Relaxed structures from a DFT study of interstitial Na at the 90° Shockley partial in Si (Fd-3m)

They can include metastable forms and reference structures, such as a clean host or a free molecule. Learned potentials proposed many of the starting structures, and made any amorphous part.

The defect in the dipole's cell (NaSi576, charge +1), relaxed in r2SCAN:
577
Lattice="18.8433 -18.9121 -0.0004 21.0148 18.9121 -0.0003 0 0 15.3992" pbc="T T T"
Si 16.464 -12.981 0.048
Si 23.084 -12.994 0.044
Si 18.679 -12.197 0.04
Si 25.257 -12.163 0.035
Si 11.939 -9.827 0.033
Si 14.178 -9.035 0
Si 9.705 -5.782 0.048
Si 30.793 3.47 0.025
Si 30.732 5.861 0.039
Si 32.971 6.692 0.048
Si 26.255 9.062 0.001
Si 28.493 9.865 0.033
Si 15.17 12.167 0.035
Si 21.753 12.213 0.041
Si 17.342 13 0.044
Si 21.011 -16.152 0.105
Si 16.58 -15.341 0.089
Si 7.474 -6.649 0.054
Si 9.694 -3.367 0.069
Si 31.777 -2.915 0.133
Si 5.066 -2.747 0.111
Si 35.389 2.763 0.092
Si 8.648 2.896 0.128
Si 4.343 3.567 0.103
Si 23.968 13 0.051
Si 17.245 15.352 0.1
Si 23.87 15.36 0.096
Si 19.421 16.162 0.104
Si 37.955 -0.392 0.194
Si 2.482 0.403 0.198
Si 4.739 -0.392 0.264
Si 35.701 0.407 0.252
Si 31.317 -0.647 0.549
Si 9.09 0.618 0.534
Si 28.951 -0.803 1.391
Si 11.359 0.628 1.422
Si 15.742 -0.394 1.687
Si 22.401 -0.387 1.746
Si 18.003 0.397 1.748
Si 24.66 0.405 1.683
Si 26.351 -5.959 1.84
Si 26.382 -3.628 1.798
Si 13.147 -3.469 1.823
Si 19.896 -3.539 1.822
Si 28.613 -3.046 1.789
Si 15.448 -2.739 1.816
Si 22.132 -2.737 1.811
Si 18.283 2.745 1.811
Si 24.964 2.749 1.814
Si 11.777 2.909 1.782
Si 27.263 3.492 1.824
Si 13.991 3.595 1.799
Si 20.519 3.552 1.822
Si 14.054 5.932 1.84
Si 21.942 -9.85 1.916
Si 15.305 -9.819 1.93
Si 28.521 -9.802 1.862
Si 24.137 -9.052 1.905
Si 17.535 -9.044 1.917
Si 30.74 -6.796 1.858
Si 17.561 -6.684 1.874
Si 24.147 -6.713 1.862
Si 19.793 -5.897 1.864
Si 13.086 -5.849 1.879
Na 29.818 1.575 1.85
Si 20.629 5.911 1.864
Si 27.34 5.874 1.881
Si 16.259 6.703 1.862
Si 22.862 6.704 1.874
Si 9.687 6.795 1.858
Si 16.282 9.047 1.905
Si 22.897 9.067 1.917
Si 11.906 9.8 1.863
Si 18.477 9.855 1.916
Si 25.128 9.851 1.93
Si 17.703 -16.141 2.029
Si 19.899 -15.348 2.022
Si 13.116 -12.971 1.985
Si 19.788 -12.994 1.972
Si 15.342 -12.185 1.97
Si 21.985 -12.202 1.963
Si 10.817 -9.016 1.961
Si 10.828 -6.612 1.962
Si 32.918 -5.99 1.968
Si 6.317 -5.883 1.984
Si 32.863 -3.658 2.045
Si 6.244 -3.511 2.023
Si 34.992 -2.764 2.036
Si 8.464 -2.647 2.03
Si 5.44 2.768 2.039
Si 32.107 2.766 2.045
Si 34.301 3.583 2.027
Si 7.569 3.659 2.04
Si 7.509 5.99 1.966
Si 29.597 6.645 1.963
Si 29.61 9.049 1.961
Si 18.441 12.209 1.963
Si 25.105 12.222 1.97
Si 20.638 13.004 1.972
Si 20.534 15.36 2.022
Si 22.731 16.153 2.029
Si 1.412 -0.399 2.117
Si 39.019 0.411 2.115
Si 34.649 -0.414 2.2
Si 5.805 0.422 2.213
Si 8.085 -0.31 2.393
Si 32.386 0.345 2.374
Si 12.373 -0.303 3.417
Si 27.962 0.24 3.456
Si 25.683 -0.423 3.6
Si 14.666 0.406 3.587
Si 16.549 -3.536 3.747
Si 23.184 -3.542 3.743
Si 25.404 -2.765 3.724
Si 18.811 -2.749 3.744
Si 12.024 -2.644 3.74
Si 19.078 -0.398 3.68
Si 21.332 0.41 3.68
Si 14.997 2.749 3.716
Si 21.604 2.76 3.743
Si 17.219 3.54 3.739
Si 23.865 3.553 3.746
Si 10.774 3.756 3.733
Si 18.64 -9.839 3.849
Si 25.225 -9.829 3.835
Si 20.854 -9.05 3.837
Si 27.422 -9.056 3.79
Si 14.198 -6.66 3.809
Si 20.878 -6.693 3.795
Si 27.422 -6.737 3.772
Si 29.647 -6.074 3.777
Si 16.453 -5.898 3.794
Si 23.091 -5.897 3.784
Si 29.659 -3.771 3.757
Si 28.331 2.659 3.803
Si 17.324 5.897 3.782
Si 23.968 5.915 3.794
Si 10.781 6.061 3.771
Si 13 6.736 3.769
Si 19.538 6.701 3.793
Si 26.222 6.683 3.809
Si 13.004 9.055 3.791
Si 19.57 9.06 3.836
Si 15.199 9.832 3.836
Si 21.785 9.853 3.847
Si 16.465 -12.981 3.903
Si 23.084 -12.993 3.895
Si 18.679 -12.198 3.892
Si 25.257 -12.162 3.886
Si 11.933 -9.837 3.886
Si 14.174 -9.04 3.851
Si 7.474 -6.648 3.904
Si 9.705 -5.782 3.899
Si 9.694 -3.367 3.919
Si 30.752 3.412 3.944
Si 30.721 5.823 3.901
Si 32.959 6.678 3.908
Si 26.255 9.064 3.851
Si 28.493 9.866 3.886
Si 15.17 12.166 3.888
Si 21.753 12.213 3.891
Si 17.342 13.002 3.894
Si 23.968 13.001 3.9
Si 23.87 15.36 3.946
Si 21.011 -16.152 3.956
Si 16.582 -15.34 3.953
Si 31.774 -2.873 3.967
Si 5.066 -2.747 3.961
Si 37.95 -0.393 4.047
Si 2.482 0.403 4.048
Si 35.393 2.764 3.982
Si 8.648 2.896 3.978
Si 4.343 3.567 3.953
Si 17.244 15.355 3.954
Si 19.42 16.162 3.955
Si 4.739 -0.392 4.114
Si 35.692 0.405 4.114
Si 31.336 -0.587 4.37
Si 9.089 0.618 4.384
Si 29.063 -0.63 5.284
Si 11.359 0.628 5.272
Si 15.741 -0.395 5.537
Si 28.647 -2.911 5.644
Si 22.395 -0.389 5.605
Si 18.003 0.396 5.599
Si 24.65 0.402 5.555
Si 11.777 2.909 5.632
Si 13.991 3.595 5.649
Si 28.521 -9.802 5.713
Si 30.741 -6.799 5.713
Si 17.557 -6.689 5.725
Si 24.162 -6.697 5.714
Si 19.789 -5.901 5.715
Si 26.369 -5.93 5.693
Si 13.085 -5.85 5.729
Si 26.429 -3.592 5.655
Si 13.147 -3.47 5.673
Si 19.893 -3.542 5.674
Si 15.447 -2.739 5.666
Si 22.128 -2.739 5.665
Si 18.283 2.745 5.661
Si 24.95 2.748 5.672
Si 27.241 3.502 5.723
Si 20.519 3.552 5.673
Si 14.055 5.933 5.69
Si 20.629 5.911 5.713
Si 27.336 5.881 5.733
Si 16.259 6.703 5.712
Si 22.861 6.704 5.724
Si 9.687 6.795 5.708
Si 11.906 9.799 5.715
Si 13.098 -13.007 5.837
Si 19.791 -12.991 5.824
Si 15.326 -12.202 5.821
Si 21.988 -12.198 5.814
Si 15.297 -9.832 5.781
Si 21.948 -9.844 5.767
Si 17.528 -9.051 5.768
Si 10.815 -9.018 5.812
Si 24.144 -9.04 5.756
Si 10.827 -6.614 5.812
Si 32.914 -5.977 5.813
Si 6.316 -5.882 5.835
Si 7.509 5.99 5.817
Si 29.596 6.641 5.817
Si 16.282 9.047 5.755
Si 29.61 9.045 5.812
Si 22.897 9.067 5.767
Si 18.477 9.855 5.766
Si 25.128 9.852 5.781
Si 18.441 12.21 5.813
Si 25.105 12.222 5.82
Si 20.638 13.005 5.822
Si 17.709 -16.139 5.885
Si 19.903 -15.346 5.875
Si 32.853 -3.642 5.885
Si 6.243 -3.511 5.873
Si 34.985 -2.757 5.886
Si 8.464 -2.647 5.88
Si 31.974 2.663 5.893
Si 5.44 2.768 5.889
Si 34.192 3.534 5.878
Si 7.569 3.659 5.89
Si 20.533 15.36 5.873
Si 22.73 16.153 5.879
Si 1.411 -0.399 5.966
Si 39.018 0.412 5.967
Si 34.62 -0.41 6.061
Si 5.805 0.422 6.063
Si 8.085 -0.31 6.243
Si 32.339 0.323 6.242
Si 12.372 -0.303 7.267
Si 28.041 0.311 7.272
Si 25.747 -0.4 7.442
Si 14.666 0.406 7.437
Si 19.074 -0.399 7.532
Si 21.326 0.409 7.535
Si 27.423 -9.053 7.64
Si 20.883 -6.69 7.644
Si 27.425 -6.734 7.621
Si 29.644 -6.06 7.623
Si 16.451 -5.9 7.644
Si 23.097 -5.889 7.633
Si 29.653 -3.756 7.591
Si 16.548 -3.537 7.598
Si 23.198 -3.532 7.592
Si 18.809 -2.75 7.595
Si 25.42 -2.743 7.569
Si 12.023 -2.644 7.59
Si 14.997 2.748 7.565
Si 28.402 2.651 7.601
Si 21.599 2.76 7.596
Si 17.218 3.54 7.589
Si 23.858 3.552 7.604
Si 10.774 3.757 7.582
Si 17.324 5.897 7.632
Si 23.967 5.915 7.644
Si 10.781 6.061 7.621
Si 13.001 6.736 7.62
Si 19.538 6.702 7.643
Si 13.004 9.055 7.641
Si 23.085 -12.992 7.745
Si 18.675 -12.199 7.742
Si 25.258 -12.16 7.735
Si 11.931 -9.842 7.735
Si 18.64 -9.839 7.698
Si 25.226 -9.827 7.685
Si 14.17 -9.044 7.701
Si 20.854 -9.048 7.686
Si 14.197 -6.663 7.658
Si 9.705 -5.783 7.749
Si 30.721 5.804 7.75
Si 26.22 6.685 7.663
Si 19.57 9.06 7.685
Si 26.254 9.065 7.702
Si 15.198 9.837 7.683
Si 21.784 9.854 7.697
Si 28.493 9.864 7.735
Si 15.168 12.172 7.733
Si 21.752 12.214 7.741
Si 17.341 13.004 7.744
Si 21.013 -16.151 7.807
Si 16.562 -15.344 7.797
Si 16.46 -12.985 7.751
Si 7.474 -6.649 7.754
Si 9.694 -3.368 7.769
Si 31.776 -2.885 7.827
Si 5.065 -2.746 7.811
Si 35.366 2.761 7.814
Si 8.649 2.896 7.827
Si 30.73 3.388 7.772
Si 4.345 3.568 7.804
Si 32.952 6.671 7.754
Si 23.967 13.001 7.75
Si 17.241 15.356 7.802
Si 23.869 15.361 7.796
Si 19.417 16.163 7.805
Si 37.945 -0.392 7.897
Si 2.48 0.403 7.898
Si 4.737 -0.391 7.964
Si 35.688 0.405 7.962
Si 31.33 -0.608 8.233
Si 9.09 0.619 8.233
Si 29.061 -0.622 9.123
Si 11.359 0.628 9.122
Si 15.739 -0.395 9.387
Si 22.409 -0.387 9.449
Si 18 0.396 9.449
Si 24.671 0.405 9.389
Si 26.369 -5.927 9.54
Si 26.43 -3.589 9.501
Si 13.146 -3.471 9.522
Si 19.897 -3.541 9.523
Si 28.644 -2.904 9.484
Si 15.446 -2.74 9.516
Si 22.133 -2.736 9.512
Si 18.281 2.745 9.511
Si 24.97 2.75 9.516
Si 11.777 2.909 9.481
Si 27.27 3.487 9.523
Si 13.992 3.594 9.498
Si 20.515 3.553 9.523
Si 14.056 5.931 9.539
Si 15.296 -9.834 9.63
Si 21.948 -9.844 9.616
Si 28.522 -9.801 9.562
Si 17.528 -9.052 9.617
Si 24.144 -9.039 9.605
Si 30.74 -6.793 9.558
Si 17.558 -6.689 9.573
Si 24.163 -6.695 9.562
Si 13.084 -5.85 9.579
Si 19.791 -5.899 9.564
Si 20.628 5.912 9.563
Si 27.339 5.868 9.579
Si 16.259 6.705 9.561
Si 22.86 6.705 9.574
Si 9.688 6.796 9.557
Si 16.282 9.049 9.603
Si 22.896 9.068 9.617
Si 11.905 9.804 9.563
Si 18.477 9.856 9.615
Si 25.127 9.854 9.63
Si 17.701 -16.141 9.727
Si 19.897 -15.347 9.721
Si 13.095 -13.011 9.683
Si 19.79 -12.992 9.672
Si 15.322 -12.204 9.669
Si 21.987 -12.198 9.663
Si 10.815 -9.019 9.66
Si 10.826 -6.615 9.661
Si 32.916 -5.982 9.665
Si 6.316 -5.881 9.683
Si 32.858 -3.65 9.738
Si 6.243 -3.51 9.722
Si 34.986 -2.757 9.737
Si 8.464 -2.647 9.73
Si 31.963 2.661 9.728
Si 5.442 2.768 9.738
Si 34.184 3.529 9.722
Si 7.57 3.66 9.74
Si 7.51 5.991 9.666
Si 29.597 6.636 9.66
Si 29.61 9.041 9.66
Si 18.44 12.21 9.662
Si 25.105 12.224 9.669
Si 20.637 13.005 9.672
Si 20.532 15.361 9.722
Si 22.729 16.153 9.729
Si 1.409 -0.399 9.817
Si 39.014 0.411 9.816
Si 34.619 -0.41 9.91
Si 5.806 0.422 9.912
Si 8.085 -0.31 10.092
Si 32.339 0.324 10.089
Si 12.372 -0.303 11.116
Si 28.042 0.311 11.115
Si 25.748 -0.398 11.287
Si 14.665 0.406 11.287
Si 29.65 -3.752 11.433
Si 16.549 -3.537 11.446
Si 23.199 -3.531 11.44
Si 18.81 -2.749 11.443
Si 25.422 -2.742 11.416
Si 12.023 -2.644 11.439
Si 19.078 -0.398 11.379
Si 21.333 0.41 11.378
Si 14.996 2.749 11.415
Si 28.405 2.652 11.428
Si 21.602 2.761 11.442
Si 17.217 3.541 11.439
Si 23.862 3.553 11.441
Si 10.775 3.756 11.432
Si 18.64 -9.839 11.546
Si 25.226 -9.826 11.534
Si 27.423 -9.053 11.488
Si 14.171 -9.043 11.55
Si 20.855 -9.048 11.535
Si 14.198 -6.663 11.507
Si 20.883 -6.689 11.493
Si 27.425 -6.733 11.468
Si 29.644 -6.058 11.47
Si 16.452 -5.899 11.493
Si 23.098 -5.888 11.482
Si 17.323 5.898 11.482
Si 23.968 5.915 11.493
Si 10.781 6.06 11.47
Si 13.001 6.734 11.467
Si 19.537 6.702 11.493
Si 26.221 6.686 11.504
Si 13.005 9.052 11.486
Si 19.57 9.06 11.535
Si 26.254 9.066 11.549
Si 15.199 9.834 11.534
Si 21.784 9.854 11.547
Si 16.565 -15.345 11.643
Si 16.461 -12.985 11.598
Si 23.085 -12.992 11.594
Si 18.676 -12.199 11.59
Si 25.258 -12.16 11.584
Si 11.932 -9.841 11.583
Si 7.473 -6.647 11.602
Si 9.705 -5.782 11.597
Si 9.694 -3.367 11.618
Si 30.732 3.387 11.613
Si 30.723 5.804 11.595
Si 32.953 6.672 11.6
Si 28.492 9.868 11.58
Si 15.17 12.168 11.583
Si 21.752 12.214 11.59
Si 17.341 13.003 11.594
Si 23.967 13.001 11.6
Si 23.869 15.36 11.645
Si 21.013 -16.151 11.653
Si 31.774 -2.887 11.675
Si 5.065 -2.747 11.66
Si 37.943 -0.392 11.748
Si 2.482 0.404 11.746
Si 35.369 2.76 11.655
Si 8.649 2.896 11.677
Si 4.345 3.568 11.652
Si 17.241 15.356 11.652
Si 19.417 16.163 11.655
Si 4.739 -0.391 11.813
Si 35.684 0.403 11.812
Si 31.333 -0.609 12.079
Si 9.09 0.618 12.083
Si 29.062 -0.625 12.965
Si 11.359 0.628 12.972
Si 15.741 -0.394 13.236
Si 24.667 0.404 13.232
Si 26.428 -3.592 13.348
Si 28.643 -2.907 13.331
Si 22.406 -0.387 13.297
Si 18.002 0.397 13.297
Si 11.776 2.909 13.332
Si 27.248 3.503 13.327
Si 13.991 3.595 13.349
Si 28.521 -9.803 13.41
Si 30.742 -6.803 13.399
Si 17.559 -6.688 13.422
Si 24.162 -6.696 13.411
Si 19.791 -5.899 13.412
Si 26.368 -5.93 13.388
Si 13.085 -5.848 13.427
Si 13.147 -3.469 13.371
Si 19.896 -3.54 13.371
Si 15.448 -2.739 13.365
Si 22.131 -2.736 13.359
Si 18.283 2.746 13.36
Si 24.956 2.75 13.361
Si 20.518 3.553 13.372
Si 14.054 5.932 13.389
Si 20.629 5.912 13.413
Si 27.338 5.881 13.425
Si 16.259 6.704 13.412
Si 22.862 6.704 13.423
Si 9.687 6.794 13.406
Si 11.907 9.795 13.408
Si 13.099 -13.008 13.528
Si 19.791 -12.991 13.521
Si 15.327 -12.202 13.517
Si 21.988 -12.198 13.512
Si 15.298 -9.832 13.479
Si 21.948 -9.844 13.465
Si 17.529 -9.051 13.466
Si 10.817 -9.015 13.508
Si 24.144 -9.04 13.454
Si 10.828 -6.612 13.51
Si 32.916 -5.986 13.514
Si 6.316 -5.882 13.533
Si 7.509 5.989 13.515
Si 29.596 6.651 13.498
Si 16.282 9.047 13.454
Si 22.897 9.067 13.467
Si 29.609 9.051 13.505
Si 18.477 9.855 13.466
Si 25.128 9.851 13.48
Si 18.441 12.209 13.512
Si 25.105 12.222 13.519
Si 20.638 13.004 13.522
Si 17.708 -16.14 13.572
Si 19.903 -15.346 13.569
Si 32.858 -3.654 13.585
Si 6.243 -3.511 13.572
Si 34.986 -2.758 13.588
Si 8.464 -2.647 13.58
Si 31.981 2.655 13.56
Si 5.44 2.768 13.588
Si 34.197 3.531 13.563
Si 7.569 3.658 13.589
Si 20.534 15.36 13.571
Si 22.731 16.153 13.578
Si 1.413 -0.399 13.665
Si 39.021 0.412 13.662
Si 34.615 -0.412 13.763
Si 5.805 0.421 13.762
Si 8.085 -0.31 13.942
Si 32.325 0.311 13.951
Si 12.373 -0.303 14.966
Si 28.036 0.312 14.954
Si 25.738 -0.395 15.134
Si 14.667 0.406 15.136
Si 19.077 -0.398 15.228
Si 21.33 0.41 15.226
Si 28.379 2.708 15.232
Si 27.422 -9.059 15.337
Si 20.882 -6.689 15.342
Si 27.421 -6.74 15.316
Si 29.647 -6.084 15.312
Si 16.455 -5.896 15.342
Si 23.096 -5.89 15.331
Si 29.654 -3.783 15.266
Si 16.55 -3.534 15.296
Si 23.195 -3.532 15.288
Si 18.811 -2.748 15.292
Si 25.417 -2.743 15.26
Si 12.024 -2.644 15.289
Si 14.997 2.749 15.265
Si 21.604 2.761 15.293
Si 17.219 3.541 15.289
Si 23.864 3.552 15.295
Si 10.774 3.756 15.282
Si 17.324 5.897 15.332
Si 23.968 5.915 15.343
Si 10.781 6.061 15.32
Si 13 6.736 15.319
Si 19.538 6.701 15.343
Si 13.004 9.055 15.339
Si 18.641 -9.837 15.396
Si 25.224 -9.83 15.383
Si 20.855 -9.048 15.384
Si 14.2 -6.656 15.357
Si 26.223 6.681 15.359
Si 19.57 9.06 15.385
Si 15.199 9.833 15.384
Si 21.785 9.853 15.397
